{"formula": "trivalent Ge center back-bonded to two Ge atoms and one O atom near the Ge(001)/Al2O3 interface", "case": "0.3 Å into the Ge from interface 2, the lower (001) face of Ge against Al2O3, total charge 0, reaction: Ge• + HF → Ge-F + H", "xc": "hybrid DFT (HSE06)", "remark": "one path at one site in one model; the released atom ends up bonded, not free; the start is hardly a minimum; not checked against measurements", "E_IS − E(DB⁰) − E(HF, gas) [eV]": 0.21}
{"formula": "N3≡Si• dangling bond near the Si3N4/Al0.25Ga0.75N polar-face interfaces", "case": "5.1 Å into the amorphous Si3N4 from interface 2, the N face, (000-1), of Al0.25Ga0.75N against Si3N4, total charge 0, reaction: Si• + HF → Si-F + H", "xc": "LC-ωPBE", "remark": "one path at one site in one model; the start was held apart, and is no minimum; the path dips below its start; not checked against measurements", "E_IS − E(DB⁰) − E(HF, gas) [eV]": -0.07}
{"formula": "near-interface Si dangling bond with three Si back-bonds at HfO2/Si(001)", "case": "0.6 Å into the Si from interface 1, the upper (001) face of Si against HfO2, total charge 0, reaction: among the atoms of Si• + HF, a step that breaks Si-Si, Hf-F and O-H and forms Si-F, Si-H and O-Hf", "xc": "LC-ωPBE", "remark": "one path at one site in one model; an end point may not be fully relaxed; not checked against measurements", "E_IS − E(DB⁰) − E(HF, gas) [eV]": -0.82, "reaction energy referenced to isolated reactants, with the products fully separated [eV]": 0.44}
{"formula": "Si dangling bond backed by two C and one N near the nitrided SiO2/4H-SiC(11-20) interface", "case": "0.6 Å into the 4H-SiC from interface 1, total charge 0, reaction: Si• + HF → Si-F + H", "xc": "hybrid DFT (HSE06)", "remark": "one path at one site in one model; not checked against measurements", "E_IS − E(DB⁰) − E(HF, gas) [eV]": 0.11, "apparent activation energy relative to the separated neutral dangling bond and gas-phase HF [eV]": 0.95, "reaction energy referenced to isolated reactants, with the products fully separated [eV]": -0.63}